rock-salt ScN (Fm-3m), (001) surface, 8.9 Å film by r2SCAN (remark: doubtful: it includes the strain energy of another functional's geometry) → E_surf 1.34 J/m²
YVAl6 (I4mm), (100) surface, 10.0 Å film by LDA (remark: doubtful: it includes the strain energy of another functional's geometry) → E_surf 1.46 J/m²
Ta2Nb2CN3 (010) surface (C2/m), 6.0 Å thick film by r2SCAN (remark: doubtful: it includes the strain energy of another functional's geometry) → E_surf 2.87 J/m²
elemental silver (001) surface, 10.1 Å thick film by rev-vdW-DF2 (remark: doubtful: it includes the strain energy of another functional's geometry) → E_surf 1.06 J/m² [measured: Ag (Fm-3m): mean surface energy = 1.14 J/m² (crystal-vapor)]
AuInTe2 (11-20) surface (R3m), 9.3 Å thick film by BLYP (remark: doubtful: it includes the strain energy of another functional's geometry) → E_surf 0.01 J/m²
chromium metal (111) surface (Im-3m), 6.5 Å thick film by r²SCAN+rVV10 → E_surf 4.18 J/m² [measured: Cr (bcc, Im-3m): mean surface energy = 2.2 J/m²]
hexagonal palladium monotelluride (11-20) surface, 6.3 Å thick film by PBE → E_surf 0.44 J/m²
Mo2C (Pbcn), (010) surface, 12.1 Å film by PET-MAD-S 1.6 (machine-learned potential) → E_surf 3.11 J/m²
FeB-type titanium monosilicide (100) surface (Pnma), 12.9 Å thick film by PBEsol → E_surf 2.61 J/m²
ditantalum silicide (101) surface (I4/mcm), 9.7 Å thick film by PBEsol → E_surf 2.87 J/m²
InGa2As3 (010) surface (Imm2), 6.2 Å thick film by r2SCAN (remark: doubtful: it includes the strain energy of another functional's geometry) → E_surf 0.70 J/m²
ordered Mg0.5Zn0.5O (11-20) surface (P3m1), 8.2 Å thick film by PBEsol+D3 (remark: doubtful: it includes the strain energy of another functional's geometry) → E_surf 1.62 J/m²
VTaO4 (010) surface (Cmmm), 10.0 Å thick film by PBEsol → E_surf 0.62 J/m²
Cu3Au-type TiPt3 (111) surface, 13.5 Å thick film by LDA (remark: doubtful: it includes the strain energy of another functional's geometry) → E_surf 2.17 J/m²
Pt2SSe2Te (010) surface (Cm), 5.7 Å thick film by PBE → E_surf 0.76 J/m²
cubic cadmium(II) selenide (110) surface (F-43m), 6.4 Å thick film by SevenNet-0+D3(BJ) (machine-learned potential) → E_surf 0.47 J/m²